Crystal  Space group  System  Functional  Remark  Common logarithm of the vacancy content per matrix atom that puts half of the F in F–vacancy complexes at 100 °C  Common logarithm of the vacancy content per matrix atom that puts half of the F in F–vacancy complexes at 400 °C  Common logarithm of the vacancy content per matrix atom that puts half of the F in F–vacancy complexes at 800 °C
Au  Fm3̄m  F at a vacancy trap site  r2SCAN+rVV10 on rescaled r2SCAN geometries  not checked against measurements; it has a very soft mode at the vacancy, so its vibrations are rough  -22.7  -13.3  -8.9